Relaxed structures from a DFT study of ZrCl4 adsorbed on 4H-SiC(000-1), with one H on each top C atom

They can include metastable forms and reference structures, such as a clean host or a free molecule. Learned potentials proposed many of the starting structures, and made any amorphous part.

A slab (C48Cl4H24Si48Zr), relaxed in r2SCAN+rVV10 with the first 36 atoms held:
125
Lattice="10.6518 0 0 -5.3259 9.2248 0 0 0 32" pbc="T T F"
H 0 0 5
H 5.326 0 5
H 2.663 1.537 5
H 7.989 1.537 5
H 0 3.075 5
H 5.326 3.075 5
H -2.663 4.612 5
H 2.663 4.612 5
H 0 6.15 5
H 5.326 6.15 5
H -2.663 7.687 5
H 2.663 7.687 5
Si 0 0 6.491
Si 5.326 0 6.491
Si 2.663 1.537 6.491
Si 7.989 1.537 6.491
Si 0 3.075 6.491
Si 5.326 3.075 6.491
Si -2.663 4.612 6.491
Si 2.663 4.612 6.491
Si 0 6.15 6.491
Si 5.326 6.15 6.491
Si -2.663 7.687 6.491
Si 2.663 7.687 6.491
C 3.551 0 7.114
C 8.877 0 7.114
C 0.888 1.537 7.114
C 6.213 1.537 7.114
C -1.775 3.075 7.114
C 3.551 3.075 7.114
C 0.888 4.612 7.114
C 6.213 4.612 7.114
C -1.775 6.15 7.114
C 3.551 6.15 7.114
C -4.438 7.687 7.114
C 0.888 7.687 7.114
Si 3.551 0 9.005
Si 8.877 0 9.005
Si 0.888 1.537 9.005
Si 6.214 1.537 9.005
Si -1.775 3.075 9.005
Si 3.551 3.075 9.005
Si 0.888 4.612 9.005
Si 6.214 4.612 9.005
Si -1.775 6.15 9.005
Si 3.551 6.15 9.005
Si -4.438 7.687 9.005
Si 0.888 7.687 9.005
C 0 0 9.639
C 5.326 0 9.639
C 2.663 1.537 9.639
C 7.989 1.537 9.639
C 0 3.075 9.639
C 5.326 3.075 9.64
C -2.663 4.612 9.64
C 2.663 4.612 9.639
C 0 6.149 9.639
C 5.326 6.15 9.64
C -2.663 7.687 9.639
C 2.663 7.687 9.639
Si 0 0 11.522
Si 5.326 0 11.522
Si 2.663 1.537 11.522
Si 7.989 1.537 11.523
Si 0.001 3.075 11.523
Si 5.326 3.075 11.523
Si -2.663 4.612 11.524
Si 2.663 4.612 11.522
Si 0.001 6.15 11.523
Si 5.326 6.15 11.523
Si -2.663 7.687 11.523
Si 2.663 7.687 11.522
C 1.776 0 12.153
C 7.101 -0.001 12.152
C -0.887 1.537 12.152
C 4.439 1.537 12.153
C 1.776 3.075 12.153
C 7.102 3.075 12.155
C -0.887 4.612 12.155
C 4.438 4.612 12.152
C -3.55 6.149 12.155
C 1.776 6.15 12.153
C -0.887 7.688 12.152
C 4.439 7.687 12.153
Si 1.776 0 14.044
Si 7.102 -0.001 14.043
Si -0.887 1.536 14.042
Si 4.438 1.537 14.044
Si 1.776 3.074 14.043
Si 7.1 3.071 14.046
Si -0.883 4.612 14.046
Si 4.438 4.612 14.042
Si 1.776 6.15 14.043
Si -3.552 6.153 14.046
Si -0.887 7.688 14.042
Si 4.438 7.687 14.044
C 0.001 -0.001 14.641
C 5.327 0 14.641
C 2.663 1.537 14.641
C 7.991 1.536 14.638
C 0.001 3.073 14.639
C 5.325 3.075 14.64
C -2.662 4.612 14.64
C 2.663 4.612 14.641
C 5.324 6.149 14.639
C 0.001 6.152 14.639
C -2.661 7.688 14.639
C 2.663 7.687 14.641
H 0.001 0 15.742
H 5.327 0 15.742
H 2.663 1.537 15.742
H 7.994 1.531 15.739
H 0.003 3.068 15.739
H 5.321 3.075 15.74
H -2.663 4.612 15.744
H 2.663 4.612 15.742
H 5.32 6.149 15.739
H 0.004 6.156 15.739
H -2.658 7.692 15.739
H 2.663 7.687 15.742
Cl 6.938 2.674 18.203
Cl -0.42 4.624 18.2
Cl 6.895 6.503 18.205
Zr -2.629 4.6 18.926
Cl -2.623 4.598 21.247

A slab (C48Cl4H24Si48Zr), relaxed in r2SCAN+rVV10 with the first 36 atoms held:
125
Lattice="10.6518 0 0 -5.3259 9.2248 0 0 0 32" pbc="T T F"
H 0 0 5
H 5.326 0 5
H 2.663 1.537 5
H 7.989 1.537 5
H 0 3.075 5
H 5.326 3.075 5
H -2.663 4.612 5
H 2.663 4.612 5
H 0 6.15 5
H 5.326 6.15 5
H -2.663 7.687 5
H 2.663 7.687 5
Si 0 0 6.491
Si 5.326 0 6.491
Si 2.663 1.537 6.491
Si 7.989 1.537 6.491
Si 0 3.075 6.491
Si 5.326 3.075 6.491
Si -2.663 4.612 6.491
Si 2.663 4.612 6.491
Si 0 6.15 6.491
Si 5.326 6.15 6.491
Si -2.663 7.687 6.491
Si 2.663 7.687 6.491
C 3.551 0 7.114
C 8.877 0 7.114
C 0.888 1.537 7.114
C 6.213 1.537 7.114
C -1.775 3.075 7.114
C 3.551 3.075 7.114
C 0.888 4.612 7.114
C 6.213 4.612 7.114
C -1.775 6.15 7.114
C 3.551 6.15 7.114
C -4.438 7.687 7.114
C 0.888 7.687 7.114
Si 3.551 0 9.005
Si 8.877 0 9.005
Si 0.888 1.537 9.005
Si 6.214 1.537 9.005
Si -1.775 3.075 9.005
Si 3.551 3.075 9.005
Si 0.888 4.612 9.005
Si 6.214 4.612 9.005
Si -1.775 6.15 9.005
Si 3.551 6.15 9.005
Si -4.438 7.687 9.005
Si 0.888 7.687 9.005
C 0 0 9.639
C 5.326 0 9.639
C 2.663 1.537 9.639
C 7.989 1.537 9.639
C 0 3.075 9.64
C 5.326 3.075 9.64
C -2.663 4.612 9.639
C 2.663 4.612 9.639
C 0 6.15 9.64
C 5.326 6.15 9.64
C -2.663 7.687 9.64
C 2.663 7.687 9.639
Si 0 0 11.523
Si 5.326 -0.001 11.523
Si 2.663 1.537 11.522
Si 7.989 1.537 11.523
Si 0 3.074 11.523
Si 5.326 3.075 11.523
Si -2.663 4.612 11.523
Si 2.663 4.612 11.523
Si 5.326 6.15 11.523
Si 0 6.15 11.523
Si -2.663 7.688 11.523
Si 2.663 7.687 11.522
C 1.775 0 12.153
C 7.101 -0.001 12.152
C -0.888 1.537 12.154
C 4.438 1.537 12.152
C 1.776 3.075 12.153
C 7.101 3.075 12.153
C -0.888 4.612 12.154
C 4.438 4.612 12.154
C -3.55 6.149 12.153
C 1.776 6.15 12.153
C -0.888 7.687 12.154
C 4.438 7.688 12.153
Si 1.775 0.001 14.044
Si -0.888 1.538 14.045
Si 4.438 1.536 14.043
Si 1.776 3.075 14.044
Si 7.099 3.071 14.044
Si -0.884 4.612 14.044
Si 4.439 4.612 14.046
Si 1.776 6.15 14.044
Si -3.552 6.153 14.044
Si -0.888 7.687 14.045
Si 4.438 7.688 14.044
Si 1.775 9.224 14.043
C 0 0 14.642
C 5.326 0 14.641
C 2.663 1.537 14.641
C 7.988 1.536 14.639
C 0.001 3.075 14.64
C 5.325 3.073 14.639
C -2.663 4.612 14.638
C 2.663 4.612 14.642
C 0.001 6.149 14.64
C 5.326 6.151 14.639
C -2.664 7.688 14.639
C 2.663 7.687 14.641
H 0 0 15.743
H 5.326 0 15.743
H 2.663 1.537 15.742
H 7.985 1.532 15.739
H 0.004 3.075 15.741
H 5.324 3.069 15.739
H -2.662 4.613 15.741
H 2.663 4.612 15.743
H 0.005 6.149 15.74
H 5.324 6.155 15.74
H -2.666 7.692 15.74
H 2.663 7.688 15.742
Cl 9.043 2.678 18.212
Cl 5.732 4.591 18.206
Cl -1.607 6.506 18.214
Zr 7.939 4.591 18.938
Cl 7.927 4.587 21.259

A slab (C48Cl4H24Si48Zr), relaxed in r2SCAN+rVV10 with the first 36 atoms held:
125
Lattice="10.6518 0 0 -5.3259 9.2248 0 0 0 32" pbc="T T F"
H 0 0 5
H 5.326 0 5
H 2.663 1.537 5
H 7.989 1.537 5
H 0 3.075 5
H 5.326 3.075 5
H -2.663 4.612 5
H 2.663 4.612 5
H 0 6.15 5
H 5.326 6.15 5
H -2.663 7.687 5
H 2.663 7.687 5
Si 0 0 6.491
Si 5.326 0 6.491
Si 2.663 1.537 6.491
Si 7.989 1.537 6.491
Si 0 3.075 6.491
Si 5.326 3.075 6.491
Si -2.663 4.612 6.491
Si 2.663 4.612 6.491
Si 0 6.15 6.491
Si 5.326 6.15 6.491
Si -2.663 7.687 6.491
Si 2.663 7.687 6.491
C 3.551 0 7.114
C 8.877 0 7.114
C 0.888 1.537 7.114
C 6.213 1.537 7.114
C -1.775 3.075 7.114
C 3.551 3.075 7.114
C 0.888 4.612 7.114
C 6.213 4.612 7.114
C -1.775 6.15 7.114
C 3.551 6.15 7.114
C -4.438 7.687 7.114
C 0.888 7.687 7.114
Si 3.551 0 9.005
Si 8.877 0 9.005
Si 0.888 1.537 9.005
Si 6.214 1.537 9.005
Si -1.775 3.075 9.005
Si 3.551 3.075 9.005
Si 0.888 4.612 9.005
Si 6.214 4.612 9.005
Si -1.775 6.15 9.005
Si 3.551 6.15 9.005
Si -4.438 7.687 9.005
Si 0.888 7.687 9.005
C 0 0 9.64
C 5.326 0 9.639
C 2.663 1.537 9.639
C 7.989 1.537 9.64
C 0 3.075 9.64
C 5.326 3.075 9.64
C -2.663 4.612 9.64
C 2.663 4.612 9.639
C 0 6.149 9.64
C 5.326 6.15 9.639
C -2.663 7.687 9.639
C 2.663 7.687 9.639
Si 0 0 11.523
Si 5.326 0 11.522
Si 2.663 1.537 11.522
Si 7.989 1.537 11.524
Si 0 3.075 11.524
Si 5.326 3.075 11.523
Si -2.663 4.612 11.524
Si 2.663 4.612 11.522
Si 0 6.15 11.523
Si 5.326 6.15 11.522
Si -2.663 7.687 11.522
Si 2.663 7.687 11.522
C 1.776 0 12.153
C 7.101 -0.001 12.153
C -0.887 1.537 12.155
C 4.438 1.537 12.153
C 1.776 3.075 12.153
C 7.102 3.075 12.155
C -0.887 4.612 12.155
C 4.438 4.612 12.152
C -3.55 6.15 12.153
C 1.776 6.15 12.152
C -0.887 7.687 12.153
C 4.438 7.687 12.152
Si 1.776 -0.001 14.043
Si -0.886 1.536 14.047
Si 4.438 1.537 14.043
Si 1.777 3.075 14.043
Si 7.1 3.075 14.047
Si -0.886 4.614 14.047
Si 4.438 4.612 14.043
Si -3.551 6.15 14.044
Si 1.776 6.15 14.043
Si -0.887 7.688 14.043
Si 4.439 7.686 14.043
Si 1.775 9.224 14.043
C 5.326 0 14.641
C 2.663 1.537 14.641
C 7.989 1.536 14.642
C 0.001 3.075 14.642
C 5.324 3.075 14.638
C -2.663 4.612 14.642
C 2.663 4.612 14.641
C 5.326 6.149 14.641
C 0.002 6.152 14.638
C -2.662 7.687 14.641
C 2.664 7.687 14.641
C -5.324 9.222 14.638
H 5.327 0 15.743
H 2.662 1.537 15.743
H 7.982 1.525 15.743
H 0.015 3.075 15.743
H 5.318 3.075 15.737
H -2.669 4.624 15.743
H 2.663 4.612 15.742
H 5.326 6.148 15.742
H 0.005 6.157 15.737
H -2.661 7.686 15.742
H 2.665 7.688 15.742
H -5.321 9.216 15.738
Cl -0.643 1.205 18.233
Cl 6.661 3.021 18.243
Cl -0.746 5.013 18.237
Zr 8.861 3.078 18.992
Cl 8.867 3.075 21.314

A slab (C48Cl4H24Si48Zr), relaxed in r2SCAN+rVV10 with the first 36 atoms held:
125
Lattice="10.6518 0 0 -5.3259 9.2248 0 0 0 32" pbc="T T F"
H 0 0 5
H 5.326 0 5
H 2.663 1.537 5
H 7.989 1.537 5
H 0 3.075 5
H 5.326 3.075 5
H -2.663 4.612 5
H 2.663 4.612 5
H 0 6.15 5
H 5.326 6.15 5
H -2.663 7.687 5
H 2.663 7.687 5
Si 0 0 6.491
Si 5.326 0 6.491
Si 2.663 1.537 6.491
Si 7.989 1.537 6.491
Si 0 3.075 6.491
Si 5.326 3.075 6.491
Si -2.663 4.612 6.491
Si 2.663 4.612 6.491
Si 0 6.15 6.491
Si 5.326 6.15 6.491
Si -2.663 7.687 6.491
Si 2.663 7.687 6.491
C 3.551 0 7.114
C 8.877 0 7.114
C 0.888 1.537 7.114
C 6.213 1.537 7.114
C -1.775 3.075 7.114
C 3.551 3.075 7.114
C 0.888 4.612 7.114
C 6.213 4.612 7.114
C -1.775 6.15 7.114
C 3.551 6.15 7.114
C -4.438 7.687 7.114
C 0.888 7.687 7.114
Si 3.551 0 9.005
Si 8.877 0 9.005
Si 0.888 1.537 9.005
Si 6.214 1.537 9.005
Si -1.775 3.075 9.005
Si 3.551 3.075 9.005
Si 0.888 4.612 9.005
Si 6.214 4.612 9.005
Si -1.775 6.15 9.005
Si 3.551 6.15 9.005
Si -4.438 7.687 9.005
Si 0.888 7.687 9.005
C 0 0 9.639
C 5.326 0 9.639
C 2.663 1.537 9.639
C 7.989 1.538 9.639
C 0 3.075 9.639
C 5.326 3.075 9.64
C -2.663 4.612 9.639
C 2.663 4.612 9.64
C 0 6.15 9.639
C 5.326 6.15 9.64
C -2.663 7.687 9.639
C 2.663 7.687 9.639
Si 0 0 11.523
Si 5.326 0 11.522
Si 2.663 1.537 11.523
Si 7.989 1.538 11.523
Si 0 3.075 11.523
Si 5.326 3.075 11.523
Si -2.663 4.612 11.523
Si 2.663 4.612 11.523
Si 0 6.15 11.522
Si 5.326 6.15 11.523
Si -2.663 7.687 11.522
Si 2.663 7.688 11.523
C 1.775 -0.001 12.152
C 7.101 0.001 12.152
C -0.888 1.537 12.154
C 4.438 1.537 12.152
C 1.775 3.075 12.153
C 7.101 3.075 12.153
C -0.887 4.612 12.152
C 4.438 4.612 12.155
C -3.551 6.15 12.153
C 1.775 6.15 12.152
C -0.888 7.687 12.154
C 4.438 7.687 12.153
Si 7.101 0.001 14.043
Si -0.888 1.537 14.046
Si 4.437 1.536 14.043
Si 1.775 3.074 14.044
Si 7.102 3.075 14.044
Si -0.887 4.612 14.043
Si 4.438 4.612 14.047
Si -3.549 6.149 14.043
Si 1.775 6.151 14.043
Si -0.888 7.687 14.045
Si 4.437 7.688 14.044
Si -3.551 9.224 14.043
C 0 -0.001 14.642
C 5.326 0 14.641
C 2.662 1.535 14.637
C 7.988 1.538 14.642
C 0 3.075 14.642
C 5.325 3.074 14.641
C -2.661 4.613 14.637
C 2.662 4.613 14.64
C 0 6.15 14.641
C 5.327 6.15 14.641
C -2.663 7.687 14.641
C 2.662 7.689 14.637
H 5.326 0.002 15.743
H 2.662 1.531 15.736
H 7.987 1.538 15.743
H 0.001 3.076 15.743
H 5.331 3.062 15.741
H -2.658 4.614 15.737
H 2.649 4.614 15.741
H 0.001 6.149 15.743
H 5.334 6.161 15.742
H -2.665 7.687 15.743
H 2.659 7.691 15.737
H -5.326 9.223 15.743
Cl 3.11 2.838 18.227
Cl 6.597 4.37 18.241
Cl 3.525 6.622 18.248
Zr 4.41 4.606 18.992
Cl 4.399 4.588 21.313
